Simulation summary

When Vac_{Sb}[0] in La₄SbSe₂S (space group #74) (32-atom supercell) is calculated with HSE06, the N(E) within ~0.4 eV of EF is 0.436 states/eV per atom.

We ran HSE06 on Ga_{Sn} (9-fold site) in Ca₃Ni₂Sn₄ (space group #12) (1 in every 16 substituted) and found that its N(E) within ~0.4 eV of EF is 0.373 states/eV per atom.

We ran BLYP on Au_{Ag} in NaAg₃S₂ (space group #227) (1 in every 12 substituted) (remark: doubtful: it includes the strain energy of another functional's geometry) and found that its substitution energy is 0.1 eV.

When a neutral Sr-on-In antisite in SrInBi2 (space group P4/mmm) (32-atom cell) is calculated with LDA, the N(E) within ~0.4 eV of EF is 0.471 states/eV per atom.

We ran PET-MAD-S 1.6 (machine-learned potential) on Hf₄Ti₈BiSb₃ (space group #8) and found that its polycrystalline shear wave velocity is 2.061 km/s and its Debye temperature ΘD from the average sound velocity is 254.8 K.

We ran r²SCAN+rVV10 on Hf₄InSn (space group #124) and found that its N(E) within ~0.4 eV of EF is 0.664 states/eV per atom.

When LaZn₂Ga (space group #51) is calculated with SevenNet-0 (machine-learned potential), the V/N is 21 Å³ per atom.

When Ta_{Nb}[0] in ordered Ta₀.₅Nb₀.₅As (space group #44) (36-atom supercell at -2.4% (001) epitaxial strain, {001} in tetragonal indexing) is calculated with PBEsol, the avg. 1NN radial relaxation around the defect (+ outward, − inward) is 0.001 Å and the max. displacement of host atoms is 0.006 Å.

We ran r2SCAN on Vac_{Al}[0] (next to 4 Ag, 6 Al and 2 Cu) in Ag₃Cu₂Al₅ (space group #8) (30-atom supercell) and found that its avg. 1NN radial relaxation around the defect (+ outward, − inward) is -0.031 Å and its max. displacement of host atoms is 0.161 Å.

We ran PET-OMat-S (machine-learned potential) on Vac_{Pd}[0] (site 2 of 3) in Fe₄PtPd₃ (space group #51) (supercell size: 32 atoms, reference: pure elements) and found that its ΔEf is 1.9 eV.

We ran rVV10 on a 2D form of chlorothiodithiazyl chloride (space group #4) (3 monolayers) and found that its orientationally averaged effective hole mass (harmonic average) is 2.084 m_e.

When TaRhCu₂Ni₂ (space group #44) is calculated with MACE-MPA-0 (machine-learned potential), the VRH shear modulus G is 91.00 GPa, the polycrystalline Young's modulus (Hill) is 238.5 GPa, the frequency of the highest optical mode at Γ in the computed cell is 363.8 cm-1, the ΔH_mix relative to TaRhNi₄ (F4̄3m) and TaRhCu₄ (F4̄3m) is 8.595 meV per atom, the polycrystalline Poisson's ratio ν (Hill average) is 0.310 and the longitudinal wave velocity of the polycrystalline aggregate is 5.336 km/s.

When a (112̄0) slab of Y₄PdCu₂Zn (film thickness ~7 Å, {110}-oriented with respect to the parent cubic axes, Au in place of the outermost Cu) is calculated with LDA, the workfunction is 3.0 eV.

When Sc₃MgO (space group #221) is calculated with r²SCAN+D3(BJ), the V/N is 18 Å³ per atom.

We ran PET-OMAD-S (machine-learned potential) on ZnInGa (space group #12) and found that its V/N is 19 Å³ per atom.

When Co_{Ni} in Ca₄NiO₆ (space group #167) (1 in every 4 substituted) is calculated with EV93, the calculated max. energy gap near EF is 0.897 eV and the calculated electronic gap between occupied and empty levels is 0.000 eV.

When half-Heusler TiIrAs is calculated with r²SCAN+SOC, the ΔEf is -1.0 eV/atom.

When S_{As} in BaMgAsH (space group #156) (1 in every 9 substituted) is calculated with PBEsol (remark: doubtful: it relaxed to a cell whose proportions differ from the given one's by over 8%), the calculated max. energy gap near EF is 1.319 eV and the calculated electronic gap between occupied and empty levels is 0.000 eV.

When Vac_{Ba}[0] in BaPdTe (space group #194) (supercell size: 24 atoms, reference: pure elements) is calculated with HSE06 (remark: doubtful: it includes the strain energy of another functional's geometry), the ΔEf is 4.2 eV.

We ran PBEsol on CdHgSSe (space group #31) and found that its ΔEf is -0.4 eV/atom.

When a (100) slab of Ba₂MgF₆ (~8 Å thick, indexed on the ordered crystal's axes, outermost F replaced by H) is calculated with HISS, the ionisation energy is 5.8 eV.

When Vac_{Pd}[0] (site 6 of 7) in Pt₂Pd₁₃ (space group #2) (30-site supercell, μ_Pd at the Pd-rich limit) is calculated with HSE06 (remark: doubtful: it includes the strain energy of another functional's geometry), the ΔEf is 1.2 eV.

When P_{Si} (site 6 of 14) in ordered Ge₀.₁₂₅Si₀.₈₇₅ (space group #1) (1 in every 28 substituted) is calculated with PBEsol, the substitution energy is 0.1 eV.

When La substituting for Ca (4-fold site) in Ca4PdN2 (space group Cmcm) (1 in 16) is calculated with PBEsol, the substitution energy is -0.9 eV.

When Ni_{Sb} (next to 3 Se and 3 Te) in Sb₂Se₂Te (space group #160) (1 in every 14 substituted) is calculated with DD-PBE0, the calculated max. energy gap near EF is 0.332 eV and the maximum atom-resolved spin moment is 1.120 μ_B.

When Sc₂Zr₂N₃ (space group #12) is calculated with SOGGA (remark: doubtful: it includes the strain energy of another functional's geometry), the ΔEf is -1.8 eV/atom.

When the (10-10) surface of IrCo2NiGa4 (space group R-3m) (3.6 Å film) is calculated with r2SCAN, the surface energy γ is 1.6 J m⁻².

When Al_{Cu} in rhombohedral perovskite LaCuO₃ (1 in every 8 substituted) is calculated with PET-MAD-S 1.6 (machine-learned potential), the substitution energy is -6.0 eV.

We ran PBE0 on stannite Cu2CdSiTe4 (space group I-42m) and found that its calculated max. energy gap near EF is 1.951 eV and its calculated electronic gap between occupied and empty levels is 1.951 eV.

We ran r2SCAN on K₂TaSnO₆ (space group #225) and found that its N(E) within ~0.4 eV of EF is 0.493 states/eV per atom.

We ran HISS on AuAlS₂(110) surface (space group #13) (d_slab = 9.4 Å) and found that its electron affinity (EA) is 4.7 eV.

We ran PBEsol on Ti₄Ir₂Ru (space group #2) (remark: doubtful: the average over energy may be far from the value at the Fermi level itself, and can even change the other way) and found that its N(E) within ~0.4 eV of EF is 0.656 states/eV per atom.